Relaxed structures from a DFT study of WOCl4 adsorbed on Si-terminated tetragonal WSi2(112) precovered with 4.8 CH3 per nm²

They can include metastable forms and reference structures, such as a clean host or a free molecule. Learned potentials proposed many of the starting structures, and made any amorphous part.

A slab (C6Cl4H18OSi60W25, net moment 0.4 μB), relaxed in rev-vdW-DF2 with the first 48 atoms held:
114
Lattice="12.8777 0 0 -3.2607 9.6582 0 0 0 30" pbc="T T F"
Si 3.079 3.092 6
Si 9.518 3.092 6
Si -0.154 6.311 6
Si 6.285 6.311 6
Si 3.051 9.531 6
Si 9.49 9.531 6
Si 5.51 2.3 6.67
Si 11.949 2.3 6.67
Si 2.276 5.519 6.67
Si 8.715 5.519 6.67
Si -0.957 8.739 6.67
Si 5.482 8.739 6.67
W 1.479 1.485 7.321
W 7.918 1.485 7.321
W 4.685 4.705 7.321
W 11.124 4.705 7.321
W 1.451 7.924 7.321
W 7.89 7.924 7.321
Si 3.887 0.671 7.973
Si 10.326 0.671 7.973
Si 0.654 3.89 7.973
Si 7.093 3.89 7.973
Si 3.86 7.109 7.973
Si 10.299 7.109 7.973
Si 3.085 3.098 8.643
Si 9.524 3.098 8.643
Si -0.148 6.317 8.643
Si 6.29 6.317 8.643
Si 3.057 9.537 8.643
Si 9.496 9.537 8.643
W 5.493 2.283 9.294
W 11.932 2.283 9.294
W 2.26 5.503 9.294
W 8.699 5.503 9.294
W -0.973 8.722 9.294
W 5.465 8.722 9.294
Si 1.462 1.468 9.946
Si 7.901 1.468 9.946
Si 4.668 4.688 9.946
Si 11.107 4.688 9.946
Si 1.435 7.907 9.946
Si 7.874 7.907 9.946
Si 3.893 0.676 10.616
Si 10.332 0.676 10.616
Si 0.66 3.896 10.616
Si 7.099 3.896 10.616
Si 3.866 7.115 10.616
Si 10.304 7.115 10.616
W 3.086 3.1 11.254
W 9.525 3.101 11.258
W -0.148 6.319 11.261
W 6.292 6.319 11.257
W 3.059 9.54 11.257
W 9.497 9.539 11.255
Si 5.51 2.302 11.891
Si 11.948 2.302 11.892
Si 2.274 5.524 11.885
Si 8.716 5.521 11.892
Si -0.955 8.739 11.892
Si 5.484 8.742 11.889
Si 1.45 1.459 12.796
Si 7.893 1.463 12.797
Si 4.657 4.68 12.797
Si 11.1 4.684 12.803
Si 1.424 7.899 12.812
Si 7.864 7.899 12.797
W 3.907 0.693 13.136
W 10.345 0.691 13.139
W 0.676 3.91 13.14
W 7.111 3.911 13.141
W 3.882 7.132 13.13
W 10.317 7.132 13.14
Si 3.046 3.051 13.865
Si 9.483 3.061 13.871
Si -0.189 6.279 13.886
Si 6.249 6.28 13.869
Si 3.017 9.498 13.868
Si 9.448 9.5 13.865
Si 5.553 2.347 14.525
Si 11.986 2.358 14.524
Si 2.363 5.532 14.491
Si 8.749 5.58 14.523
Si -0.951 8.831 14.522
Si 5.521 8.788 14.521
C 5.527 2.33 16.422
C 11.974 2.318 16.416
C 2.459 5.515 16.376
C 8.73 5.572 16.418
C 5.5 8.777 16.418
C -0.992 8.903 16.41
H 2.09 0.287 16.723
H 3.501 5.33 16.684
H 8.525 0.13 16.787
H 4.826 1.581 16.818
H 11.22 1.617 16.804
H 0.09 2.015 16.784
H 6.539 2.108 16.8
H -1.103 3.326 16.814
H 5.239 3.325 16.798
H 1.81 4.736 16.799
H 7.979 4.876 16.818
H 9.725 5.287 16.796
H 2.164 6.506 16.755
H 8.512 6.588 16.787
H 4.762 8.069 16.823
H -1.772 8.256 16.835
H 6.501 8.509 16.795
H -0.019 8.592 16.823
Cl -0.639 5.774 18.331
Cl 1.577 7.956 19.062
Cl 1.313 3.435 19.289
W 1.275 5.726 19.674
Cl 3.574 5.608 19.878
O 0.697 5.84 21.252

A slab (C6Cl4H18OSi60W25, net moment 0.4 μB), relaxed in rev-vdW-DF2 with the first 48 atoms held:
114
Lattice="12.8777 0 0 -3.2607 9.6582 0 0 0 30" pbc="T T F"
Si 3.079 3.092 6
Si 9.518 3.092 6
Si -0.154 6.311 6
Si 6.285 6.311 6
Si 3.051 9.531 6
Si 9.49 9.531 6
Si 5.51 2.3 6.67
Si 11.949 2.3 6.67
Si 2.276 5.519 6.67
Si 8.715 5.519 6.67
Si -0.957 8.739 6.67
Si 5.482 8.739 6.67
W 1.479 1.485 7.321
W 7.918 1.485 7.321
W 4.685 4.705 7.321
W 11.124 4.705 7.321
W 1.451 7.924 7.321
W 7.89 7.924 7.321
Si 3.887 0.671 7.973
Si 10.326 0.671 7.973
Si 0.654 3.89 7.973
Si 7.093 3.89 7.973
Si 3.86 7.109 7.973
Si 10.299 7.109 7.973
Si 3.085 3.098 8.643
Si 9.524 3.098 8.643
Si -0.148 6.317 8.643
Si 6.29 6.317 8.643
Si 3.057 9.537 8.643
Si 9.496 9.537 8.643
W 5.493 2.283 9.294
W 11.932 2.283 9.294
W 2.26 5.503 9.294
W 8.699 5.503 9.294
W -0.973 8.722 9.294
W 5.465 8.722 9.294
Si 1.462 1.468 9.946
Si 7.901 1.468 9.946
Si 4.668 4.688 9.946
Si 11.107 4.688 9.946
Si 1.435 7.907 9.946
Si 7.874 7.907 9.946
Si 3.893 0.676 10.616
Si 10.332 0.676 10.616
Si 0.66 3.896 10.616
Si 7.099 3.896 10.616
Si 3.866 7.115 10.616
Si 10.304 7.115 10.616
W 3.085 3.099 11.263
W 9.525 3.1 11.252
W -0.147 6.318 11.252
W 6.293 6.322 11.256
W 3.057 9.54 11.254
W 9.498 9.54 11.261
Si 5.506 2.303 11.891
Si 11.953 2.3 11.896
Si 2.278 5.517 11.891
Si 8.716 5.523 11.886
Si -0.958 8.744 11.896
Si 5.483 8.743 11.888
Si 1.459 1.467 12.82
Si 7.886 1.46 12.796
Si 4.659 4.681 12.809
Si 11.096 4.678 12.787
Si 1.424 7.896 12.793
Si 7.866 7.903 12.801
W 3.91 0.688 13.149
W 10.342 0.693 13.136
W 0.672 3.913 13.147
W 7.115 3.914 13.129
W 3.881 7.133 13.13
W 10.319 7.126 13.135
Si 3.051 3.064 13.892
Si 9.475 3.062 13.857
Si -0.194 6.273 13.856
Si 6.251 6.28 13.866
Si 3.019 9.491 13.865
Si 9.455 9.498 13.877
Si 5.601 2.317 14.514
Si 11.929 2.4 14.532
Si 2.292 5.613 14.515
Si 8.763 5.563 14.515
Si -0.868 8.73 14.535
Si 5.52 8.793 14.517
C 5.786 2.3 16.395
C 11.769 2.379 16.42
C 8.754 5.55 16.412
C 2.266 5.8 16.395
C -0.9 8.565 16.423
C 5.505 8.775 16.415
H 6.857 2.168 16.625
H 2.122 6.869 16.626
H 10.862 1.838 16.728
H -1.433 7.651 16.724
H 8.477 0.112 16.791
H 5.466 3.267 16.815
H -1.149 3.412 16.804
H 8.005 4.854 16.817
H 9.752 5.26 16.781
H 3.235 5.489 16.817
H 8.541 6.565 16.784
H 4.807 8.025 16.815
H 0.129 8.534 16.816
H 6.519 8.558 16.786
H 5.206 1.499 16.873
H -0.227 1.901 16.869
H 1.47 5.212 16.871
H -1.392 9.44 16.87
Cl 2.379 2.39 17.101
O 4.091 4.101 19.099
W 2.909 2.917 19.346
Cl 3.967 0.858 19.384
Cl 0.848 3.972 19.389
Cl 2.776 2.781 21.637

A slab (C6Cl4H18OSi60W25, net moment 0.5 μB), relaxed in rev-vdW-DF2 with the first 48 atoms held:
114
Lattice="12.8777 0 0 -3.2607 9.6582 0 0 0 30" pbc="T T F"
Si 3.079 3.092 6
Si 9.518 3.092 6
Si -0.154 6.311 6
Si 6.285 6.311 6
Si 3.051 9.531 6
Si 9.49 9.531 6
Si 5.51 2.3 6.67
Si 11.949 2.3 6.67
Si 2.276 5.519 6.67
Si 8.715 5.519 6.67
Si -0.957 8.739 6.67
Si 5.482 8.739 6.67
W 1.479 1.485 7.321
W 7.918 1.485 7.321
W 4.685 4.705 7.321
W 11.124 4.705 7.321
W 1.451 7.924 7.321
W 7.89 7.924 7.321
Si 3.887 0.671 7.973
Si 10.326 0.671 7.973
Si 0.654 3.89 7.973
Si 7.093 3.89 7.973
Si 3.86 7.109 7.973
Si 10.299 7.109 7.973
Si 3.085 3.098 8.643
Si 9.524 3.098 8.643
Si -0.148 6.317 8.643
Si 6.29 6.317 8.643
Si 3.057 9.537 8.643
Si 9.496 9.537 8.643
W 5.493 2.283 9.294
W 11.932 2.283 9.294
W 2.26 5.503 9.294
W 8.699 5.503 9.294
W -0.973 8.722 9.294
W 5.465 8.722 9.294
Si 1.462 1.468 9.946
Si 7.901 1.468 9.946
Si 4.668 4.688 9.946
Si 11.107 4.688 9.946
Si 1.435 7.907 9.946
Si 7.874 7.907 9.946
Si 3.893 0.676 10.616
Si 10.332 0.676 10.616
Si 0.66 3.896 10.616
Si 7.099 3.896 10.616
Si 3.866 7.115 10.616
Si 10.304 7.115 10.616
W 3.087 3.102 11.257
W 9.525 3.1 11.254
W -0.148 6.32 11.255
W 6.292 6.32 11.258
W 3.059 9.539 11.255
W 9.497 9.538 11.262
Si 5.51 2.303 11.889
Si 11.95 2.299 11.891
Si 2.277 5.523 11.889
Si 8.714 5.524 11.893
Si -0.959 8.742 11.891
Si 5.485 8.739 11.893
Si 1.452 1.46 12.807
Si 7.891 1.46 12.791
Si 4.66 4.683 12.799
Si 11.096 4.678 12.796
Si 1.423 7.9 12.799
Si 7.867 7.903 12.816
W 3.908 0.693 13.133
W 10.345 0.694 13.141
W 0.675 3.912 13.133
W 7.113 3.909 13.137
W 3.878 7.131 13.137
W 10.321 7.128 13.142
Si 3.045 3.06 13.868
Si 9.479 3.056 13.863
Si -0.188 6.274 13.866
Si 6.249 6.278 13.873
Si 3.013 9.5 13.865
Si 9.456 9.498 13.889
Si 5.555 2.348 14.517
Si 11.972 2.378 14.516
Si 8.789 5.536 14.524
Si 2.318 5.571 14.518
Si -0.887 8.769 14.515
Si 5.488 8.823 14.523
C 5.548 2.337 16.415
C 11.94 2.484 16.402
C 8.762 5.476 16.414
C 2.305 5.559 16.416
C -0.784 8.741 16.401
C 5.436 8.795 16.413
H -1.091 3.536 16.694
H 0.269 8.592 16.694
H 2.148 0.05 16.812
H 8.619 0.163 16.806
H 4.802 1.638 16.821
H 11.145 1.867 16.843
H 6.547 2.051 16.783
H 0.03 2.157 16.815
H 5.332 3.352 16.786
H 8.129 4.657 16.785
H 1.609 4.809 16.819
H 3.32 5.346 16.787
H 9.785 5.349 16.803
H 8.376 6.43 16.801
H 2.013 6.555 16.788
H -1.398 7.944 16.843
H 4.593 8.196 16.788
H 6.375 8.366 16.794
O 8.855 8.907 17.241
W 8.869 8.916 18.94
Cl 0.862 0.847 19.464
Cl 10.558 0.851 19.537
Cl -2.433 7.323 19.527
Cl 7.27 7.334 19.505

A slab (C6Cl4H18OSi60W25, net moment 0.4 μB), relaxed in rev-vdW-DF2 with the first 48 atoms held:
114
Lattice="12.8777 0 0 -3.2607 9.6582 0 0 0 30" pbc="T T F"
Si 3.079 3.092 6
Si 9.518 3.092 6
Si -0.154 6.311 6
Si 6.285 6.311 6
Si 3.051 9.531 6
Si 9.49 9.531 6
Si 5.51 2.3 6.67
Si 11.949 2.3 6.67
Si 2.276 5.519 6.67
Si 8.715 5.519 6.67
Si -0.957 8.739 6.67
Si 5.482 8.739 6.67
W 1.479 1.485 7.321
W 7.918 1.485 7.321
W 4.685 4.705 7.321
W 11.124 4.705 7.321
W 1.451 7.924 7.321
W 7.89 7.924 7.321
Si 3.887 0.671 7.973
Si 10.326 0.671 7.973
Si 0.654 3.89 7.973
Si 7.093 3.89 7.973
Si 3.86 7.109 7.973
Si 10.299 7.109 7.973
Si 3.085 3.098 8.643
Si 9.524 3.098 8.643
Si -0.148 6.317 8.643
Si 6.29 6.317 8.643
Si 3.057 9.537 8.643
Si 9.496 9.537 8.643
W 5.493 2.283 9.294
W 11.932 2.283 9.294
W 2.26 5.503 9.294
W 8.699 5.503 9.294
W -0.973 8.722 9.294
W 5.465 8.722 9.294
Si 1.462 1.468 9.946
Si 7.901 1.468 9.946
Si 4.668 4.688 9.946
Si 11.107 4.688 9.946
Si 1.435 7.907 9.946
Si 7.874 7.907 9.946
Si 3.893 0.676 10.616
Si 10.332 0.676 10.616
Si 0.66 3.896 10.616
Si 7.099 3.896 10.616
Si 3.866 7.115 10.616
Si 10.304 7.115 10.616
W 3.087 3.102 11.257
W 9.525 3.099 11.252
W -0.149 6.321 11.255
W 6.292 6.321 11.259
W 3.059 9.539 11.252
W 9.497 9.538 11.263
Si 5.51 2.303 11.887
Si 11.951 2.297 11.891
Si 2.276 5.523 11.888
Si 8.714 5.525 11.896
Si -0.961 8.742 11.891
Si 5.486 8.738 11.895
Si 1.455 1.463 12.809
Si 7.891 1.459 12.786
Si 4.66 4.683 12.798
Si 11.096 4.677 12.792
Si 1.421 7.899 12.796
Si 7.868 7.903 12.824
W 3.91 0.694 13.131
W 10.343 0.694 13.146
W 0.674 3.914 13.133
W 7.114 3.907 13.135
W 3.876 7.132 13.136
W 10.321 7.127 13.148
Si 3.046 3.06 13.868
Si 9.477 3.055 13.856
Si -0.186 6.271 13.866
Si 6.247 6.276 13.873
Si 3.01 9.5 13.858
Si 9.462 9.502 13.888
Si 5.563 2.342 14.515
Si 11.954 2.399 14.518
Si 8.802 5.514 14.534
Si 2.318 5.572 14.517
Si -0.861 8.748 14.516
Si 5.465 8.838 14.529
C 5.564 2.326 16.413
C 11.925 2.574 16.402
C 8.749 5.374 16.422
C 2.303 5.561 16.415
C -0.683 8.739 16.4
C 5.333 8.789 16.418
H -1.134 3.635 16.641
H 0.385 8.6 16.637
H 8.365 4.389 16.728
H 4.388 8.323 16.732
H 2.263 0.055 16.807
H 8.662 0.147 16.836
H 4.816 1.631 16.82
H 6.562 2.03 16.774
H 0.029 2.292 16.816
H 5.359 3.341 16.789
H 1.599 4.817 16.816
H 3.316 5.341 16.788
H 8.089 6.152 16.833
H 2.018 6.559 16.786
H 6.17 8.207 16.83
H 11.156 1.952 16.878
H 9.751 5.528 16.852
H -1.276 7.952 16.886
Cl 8.865 8.886 17.186
O 7.143 7.16 19.198
Cl 10.46 0.717 19.436
Cl 10.359 7.236 19.445
W 8.325 8.35 19.416
Cl 8.517 8.548 21.697

A slab (C6Cl4H18OSi60W25), relaxed in rev-vdW-DF2 with the first 48 atoms held:
114
Lattice="12.8777 0 0 -3.2607 9.6582 0 0 0 30" pbc="T T F"
Si 3.079 3.092 6
Si 9.518 3.092 6
Si -0.154 6.311 6
Si 6.285 6.311 6
Si 3.051 9.531 6
Si 9.49 9.531 6
Si 5.51 2.3 6.67
Si 11.949 2.3 6.67
Si 2.276 5.519 6.67
Si 8.715 5.519 6.67
Si -0.957 8.739 6.67
Si 5.482 8.739 6.67
W 1.479 1.485 7.321
W 7.918 1.485 7.321
W 4.685 4.705 7.321
W 11.124 4.705 7.321
W 1.451 7.924 7.321
W 7.89 7.924 7.321
Si 3.887 0.671 7.973
Si 10.326 0.671 7.973
Si 0.654 3.89 7.973
Si 7.093 3.89 7.973
Si 3.86 7.109 7.973
Si 10.299 7.109 7.973
Si 3.085 3.098 8.643
Si 9.524 3.098 8.643
Si -0.148 6.317 8.643
Si 6.29 6.317 8.643
Si 3.057 9.537 8.643
Si 9.496 9.537 8.643
W 5.493 2.283 9.294
W 11.932 2.283 9.294
W 2.26 5.503 9.294
W 8.699 5.503 9.294
W -0.973 8.722 9.294
W 5.465 8.722 9.294
Si 1.462 1.468 9.946
Si 7.901 1.468 9.946
Si 4.668 4.688 9.946
Si 11.107 4.688 9.946
Si 1.435 7.907 9.946
Si 7.874 7.907 9.946
Si 3.893 0.676 10.616
Si 10.332 0.676 10.616
Si 0.66 3.896 10.616
Si 7.099 3.896 10.616
Si 3.866 7.115 10.616
Si 10.304 7.115 10.616
W 3.07 3.096 11.248
W -0.152 6.31 11.237
W 3.053 9.53 11.242
W 9.484 9.531 11.235
W 9.538 3.104 11.253
W 6.294 6.32 11.257
Si 5.522 2.275 11.889
Si 11.929 2.283 11.883
Si 8.71 5.516 11.913
Si 2.224 5.554 11.929
Si -0.947 8.687 11.939
Si 5.462 8.771 11.903
Si 11.127 4.706 12.598
Si 1.461 1.444 12.681
Si 7.898 7.921 12.672
Si 1.497 7.973 12.701
Si 4.641 4.668 12.794
Si 7.749 1.336 13.035
W 3.892 0.711 13.139
W 7.089 3.905 13.131
W 3.903 7.13 13.146
W 10.363 0.717 13.2
W 0.676 3.926 13.165
W 10.341 7.124 13.156
Si 3.026 3.034 13.834
Si 9.405 3.024 13.807
Si 6.273 6.262 13.864
Si 9.296 9.305 14.193
Si 2.849 9.369 14.326
Si -0.654 2.149 14.407
Si -0.652 5.818 14.439
Si 5.534 8.715 14.421
Si 5.466 2.398 14.514
Si 2.521 5.404 14.533
Si -1.108 8.994 14.531
Si 8.68 5.636 14.554
O 8.602 8.85 15.765
H 1.827 8.149 16.173
C 2.568 8.964 16.173
C -0.69 5.779 16.337
C 5.334 2.689 16.389
C 2.681 5.277 16.424
C 8.643 5.383 16.432
C -1.146 9.16 16.429
W 6.992 9.457 16.392
Cl 11.821 2.06 16.555
H 5.315 3.777 16.555
H 5.417 0.144 16.747
H 1.966 0.57 16.662
Cl 8.599 1.434 16.669
H 9.445 4.683 16.717
H -0.44 4.782 16.727
H 7.683 4.946 16.741
H 3.753 5.301 16.675
H -1.662 6.106 16.727
H 0.066 6.485 16.713
H 3.478 8.597 16.669
H 4.419 2.246 16.808
H 2.227 4.355 16.816
H 6.207 2.287 16.921
H 2.223 6.14 16.924
H -1.963 8.588 16.89
H -0.188 8.854 16.872
H 8.787 6.336 16.961
Cl 5.989 7.428 17.089
Cl 7.488 9.608 18.675
